Calculated properties

Within HSE06+BSE, orthorhombic SrO₂ (Pnma, orthorhombic) is found to have an E_B of the lowest-lying direct exciton of 2.576 eV. Within HSE06+BSE, rhombohedral Na₃LuCl₆ (R3, rhombohedral) (remark: doubtful) is found to have an E_B of the lowest-lying direct exciton of 1.954 eV, a lowest dipole-allowed exciton energy of 5.009 eV and a refractive index n at 589 nm with electron-hole interaction of 1.786. Within HSE06+BSE, Rb2LiAsF6 (Fm-3m) (-3.6% uniaxial strain along [001], other dimensions held) is found to have an E_B of the lowest-lying direct exciton of 1.537 eV, a lowest dipole-allowed exciton energy of 4.788 eV and a refractive index n at 589 nm with electron-hole interaction of 1.693. BeLi2F4 (I-42m) was studied in HSE06+BSE, where its E_B of the lowest-lying direct exciton equals 2.029 eV, its lowest dipole-allowed exciton energy equals 8.369 eV and its refractive index n at 589 nm with electron-hole interaction equals 1.419. In the lab, BeLi2F4 (rhombohedral, R-3) shows a refractive index of 1.3. Within G0W0+BSE, triclinic C₄H₄Br₂ (P1̄, triclinic) is found to have an E_B of the lowest-lying direct exciton of 0.871 eV, a lowest dipole-allowed exciton energy of 4.666 eV and a refractive index n at 589 nm with electron-hole interaction of 1.810. SrTiO3 (Imma) was studied in G0W0+BSE, where its E_B of the lowest-lying direct exciton equals 0.421 eV, its 589 nm reflectivity equals 17.41 % and its real part of the complex refractive index at 589 nm equals 2.432. As measured, SrTiO3 (cubic, Pm-3m) has a refractive index of 2.409 (at 589 nm, synthetic). Within HSE06+BSE, tetragonal LuNbO₄ (I4₁/a, tetragonal) (on the lattice of LuBiO4) (remark: doubtful) is found to have an E_B of the lowest-lying direct exciton of 1.085 eV, a lowest dipole-allowed exciton energy of 4.721 eV and a refractive index n at 589 nm with electron-hole interaction of 2.138. tetragonal CS₂ (P4₂/mnm, tetragonal) (at 1.5 GPa) was studied in HSE06+BSE, where its E_B of the lowest-lying direct exciton equals 1.504 eV and its lowest dipole-allowed exciton energy equals 2.050 eV. Within HSE06+BSE, TeO2 (C2/c) (+1.5% shear strain between [100] and [010]) is found to have an E_B of the lowest-lying direct exciton of 0.835 eV, a lowest dipole-allowed exciton energy of 4.157 eV and a refractive index n at 589 nm with electron-hole interaction of 2.235. Experimentally, unstrained TeO2 (phase not stated) has a refractive index of 2.26 (at 633 nm, circularly polarised light). orthorhombic CH₄N₂Se (Pmc2₁, orthorhombic) was studied in G0W0+BSE, where its E_B of the lowest-lying direct exciton equals 1.244 eV, its lowest dipole-allowed exciton energy equals 4.904 eV and its refractive index n at 589 nm with electron-hole interaction equals 1.800. monoclinic ZrMoWO₈ (Cm, monoclinic) was studied in G0W0+BSE, where its E_B of the lowest-lying direct exciton equals 0.887 eV, its lowest dipole-allowed exciton energy equals 3.849 eV and its refractive index n at 589 nm with electron-hole interaction equals 2.107. cubic Ba₂MgUO₆ (Fm3̄m, cubic) was studied in HSE06+BSE (remark: doubtful), where its E_B of the lowest-lying direct exciton equals 1.605 eV. Within HSE06+BSE, YVO4 (I41/amd) is found to have an E_B of the lowest-lying direct exciton of 1.337 eV, a lowest dipole-allowed exciton energy of 3.638 eV and a refractive index n at 589 nm with electron-hole interaction of 2.076. Experiment gives YVO4 (I41/amd) a refractive index of 2.1 (tetragonal, single crystal, average index). Within HSE06+BSE, cubic Kr (Fm3̄m, cubic) (at 2 GPa) is found to have an E_B of the lowest-lying direct exciton of 1.208 eV, a lowest dipole-allowed exciton energy of 7.643 eV, a threshold energy for strong absorption (10 per micrometer) of 7.401 eV, a 589 nm reflectivity of 5.695 %, a real part of the complex refractive index at 589 nm of 1.627 and a real part of the complex refractive index at 193 nm of 1.993. Experiment gives Kr (solid, Fm-3m) at ambient pressure an exciton binding energy of 1.5 eV (single crystal, n=1 Frenkel exciton) and a refractive index of 1.367 (at 589 nm, 67 K). monoclinic NaP₃O₈ (C2/m, monoclinic) (-1% uniaxial strain along [001]) was studied in G0W0+BSE, where its E_B of the lowest-lying direct exciton equals 1.496 eV and its refractive index n at 589 nm with electron-hole interaction equals 1.599. Within HSE06+BSE, wurtzite-derived Mg₂PN₃ (-1.2% uniaxial strain along [010]) is found to have an E_B of the lowest-lying direct exciton of 0.558 eV and a refractive index n at 589 nm with electron-hole interaction of 2.104. rhombohedral AgCN (R3m, rhombohedral) (-1% biaxial strain in the (11-20) plane) was studied in G0W0+BSE, where its E_B of the lowest-lying direct exciton equals 0.963 eV, its lowest dipole-allowed exciton energy equals 4.970 eV and its refractive index n at 589 nm with electron-hole interaction equals 1.894. Experiment gives unstrained AgCN (R3m) a refractive index of 1.685 (at 589 nm, least principal value). MgLa2ZrO6 (R-3) (+1.5% biaxial strain in the (0001) plane, other dimensions held) was studied in HSE06+BSE (remark: doubtful), where its E_B of the lowest-lying direct exciton equals 0.679 eV, its lowest dipole-allowed exciton energy equals 5.316 eV, its threshold energy for strong absorption (10 per micrometer) equals 5.429 eV, its 589 nm reflectivity equals 13.36 % and its real part of the complex refractive index at 589 nm equals 2.152. monoclinic C₂H₆O₆ (P2₁/c, monoclinic) was studied in HSE06+BSE, where its E_B of the lowest-lying direct exciton equals 3.146 eV. rhombohedral CaSnC₂O₆ (R3̄, rhombohedral) was studied in G0W0+BSE, where its E_B of the lowest-lying direct exciton equals 0.952 eV, its lowest dipole-allowed exciton energy equals 5.195 eV and its refractive index n at 589 nm with electron-hole interaction equals 1.911. MoO₃-II (-1.5% uniaxial strain along [100]) was studied in HSE06+BSE, where its E_B of the lowest-lying direct exciton equals 0.778 eV, its lowest dipole-allowed exciton energy equals 3.013 eV and its refractive index n at 589 nm with electron-hole interaction equals 2.556. Experimentally, unstrained MoO3 (Pnma) has a refractive index of 2.3. Within G0W0+BSE, powellite (CaMoO₄) is found to have an E_B of the lowest-lying direct exciton of 1.440 eV, a lowest dipole-allowed exciton energy of 4.496 eV and a refractive index n at 589 nm with electron-hole interaction of 2.028. In experiments on CaMoO4 (I41/a), the refractive index is 1.97 (powellite, at 589 nm, anisotropic crystal). Mg2YSbO6 (R3) was studied in HSE06+BSE, where its E_B of the lowest-lying direct exciton equals 0.742 eV, its lowest dipole-allowed exciton energy equals 4.988 eV and its refractive index n at 589 nm with electron-hole interaction equals 1.961. CH3N3O2Se (P-1) (on the lattice of CH3N3O2S) was studied in HSE06+BSE, where its E_B of the lowest-lying direct exciton equals 3.134 eV and its lowest dipole-allowed exciton energy equals 3.054 eV. Within HSE06+BSE, RbIF6 (R-3m) is found to have an E_B of the lowest-lying direct exciton of 2.373 eV, a lowest dipole-allowed exciton energy of 2.825 eV, a threshold energy for strong absorption (10 per micrometer) of 2.723 eV, a 589 nm reflectivity of 7.096 % and a real part of the complex refractive index at 589 nm of 1.726. Al3SbO7 (R3m) was studied in G0W0+BSE, where its E_B of the lowest-lying direct exciton equals 1.210 eV, its lowest dipole-allowed exciton energy equals 4.217 eV and its refractive index n at 589 nm with electron-hole interaction equals 1.784. monoclinic AsOF (Cc, monoclinic) was studied in HSE06+BSE, where its E_B of the lowest-lying direct exciton equals 1.174 eV, its lowest dipole-allowed exciton energy equals 4.448 eV and its refractive index n at 589 nm with electron-hole interaction equals 1.886. orthorhombic CO₂ (Pbcn, orthorhombic) (at 1.5 GPa) was studied in HSE06+BSE, where its E_B of the lowest-lying direct exciton equals 4.192 eV and its refractive index n at 589 nm with electron-hole interaction equals 1.554. When CO2 (solid, Pa-3) at ambient pressure is measured, the refractive index is 1.41 (at 589 nm). trirutile-type Li₂TiF₆ (+0.8% biaxial strain in the (100) plane) was studied in G0W0+BSE, where its E_B of the lowest-lying direct exciton equals 3.144 eV, its lowest dipole-allowed exciton energy equals 6.382 eV and its refractive index n at 589 nm with electron-hole interaction equals 1.549. Within G0W0+BSE, C8H9NO (P-1) is found to have an E_B of the lowest-lying direct exciton of 1.964 eV, a lowest dipole-allowed exciton energy of 4.984 eV and a refractive index n at 589 nm with electron-hole interaction of 1.726. Within HSE06+BSE, C3H12AlN (R3m) is found to have an E_B of the lowest-lying direct exciton of 2.082 eV, a lowest dipole-allowed exciton energy of 4.737 eV and a refractive index n at 589 nm with electron-hole interaction of 1.706. Within HSE06+BSE, hafnon (HfSiO₄) (-0.5% biaxial strain in the (001) plane) is found to have an E_B of the lowest-lying direct exciton of 1.005 eV, a lowest dipole-allowed exciton energy of 6.675 eV and a refractive index n at 589 nm with electron-hole interaction of 2.019.